DFT results

| Formula | Symmetry | Method | Product of resistivity and electron mean free path along the least favourable axis [×10⁻¹⁶ Ω m²] | Spin polarization of the current [%] |
|---|---|---|---|---|
| tetragonal WFePd14 | P4/mmm | DFT-r2SCAN | 13.4 | 1 |